DFT results

Crystal & Case & Method & Remark & Result \\
\hline
SiClN(C(CH3)(NCH(CH3)2))(CH(CH3)2) adsorbed on Ni-terminated δ-Ni2Si(100) (axes b < a < c) & - & RPBE//rev-vdW-DF2 & the same calculation in rev-vdW-DF2 missed its lab check & ΔEf (references: CH4(g), NH3(g), SiH4(g), HCl(g), H2(g)) 6.97 eV \\
Ti(HI)(NH) adsorbed on the N/Ti-terminated TiN(100) surface & - & optB88-vdW//rev-vdW-DF2 & the same calculation in rev-vdW-DF2 missed its lab check & ΔE_form (ref. Ti(s), HI(g), NH3(g), H2(g)) -0.41 eV \\
substitutional Cl on the O site in amorphous Ga-Zn-O (Ga:Zn = 1:2) & at an O site originally bonded to Ga at 1.85 Å, Zn at 1.97 Å, Zn at 2.02 Å, Zn at 2.12 Å, Fermi level at the conduction band minimum, against ½Cl2 and ½O2 & DD-PBE0 & a learned potential made the glass; not checked against measurements; one site in one model; the ion has left its site, so it's more like an interstitial near a neutral vacancy & formation energy at charge -1 1.58 eV \\
CH3C(O)2CHC(CH2)O* on Ru(10-11) & - & RPBE//rev-vdW-DF2 & the same calculation in rev-vdW-DF2 missed its lab check & formation energy referenced to gas-phase CH4, H2O and H2 6.41 eV \\
SiBr2CH3/TiSi(210) adsorption system (Si-terminated surface, crystal axes chosen so that b < c < a) & - & r²SCAN+rVV10//rev-vdW-DF2 & the same calculation in rev-vdW-DF2 missed its lab check & ΔEf [CH4(g)/SiH4(g)/HBr(g)/H2(g) reference] -3.09 eV \\
CH3C(O)CHCCHC* on Ir(111) & - & r²SCAN+rVV10//rev-vdW-DF2 & the same calculation in rev-vdW-DF2 missed its lab check & formation energy referenced to gas-phase CH4, H2O and H2 6.04 eV \\
SiClCH3/CoSi2(111) (Si-terminated) & - & RPBE//rev-vdW-DF2 & the same calculation in rev-vdW-DF2 missed its lab check & ΔEf [CH4(g)/SiH4(g)/HCl(g)/H2(g) reference] -0.73 eV \\
Ta(NH2) adsorbed on N-terminated ε-TaN(10-11) & - & RPBE//rev-vdW-DF2 & the same calculation in rev-vdW-DF2 missed its lab check & formation energy with Ta(s), NH3(g) and H2(g) as reference states 0.01 eV \\
substitutional N on the O site in amorphous In-Zn-O (In:Zn = 2:1) & at an O site originally bonded to In at 2.10 Å, In at 2.18 Å, In at 2.26 Å, In at 2.26 Å, Fermi level at the conduction band minimum, against ½N2 and ½O2 & HSE06 (relaxed in HSE06) & a learned potential made the glass; not checked against measurements, and a related check on crystals missed; one site in one model & formation energy at charge +1 4.67 eV; formation energy at charge 0 4.90 eV; formation energy at charge -1 4.45 eV \\
AlH(acac) adsorbed on Al-terminated θ-CuAl2(001) & acac: acetylacetonate & r²SCAN+rVV10//rev-vdW-DF2 & the same calculation in rev-vdW-DF2 missed its lab check; the surface itself rearranges & ΔE_form (ref. Al(s), CH4(g), H2O(g), H2(g)) 2.79 eV \\
PH adsorbate on Ru/Si-terminated RuSi(110) in the CsCl structure & - & optB88-vdW//rev-vdW-DF2 & the same calculation in rev-vdW-DF2 missed its lab check & ΔEf [PH3(g)/H2(g) reference] -0.79 eV \\
N(CH3)2 adsorbed on the Al/Co-terminated CoAl(110) surface & - & RPBE//rev-vdW-DF2 & the same calculation in rev-vdW-DF2 missed its lab check & formation energy referenced to gas-phase CH4, NH3 and H2 2.47 eV \\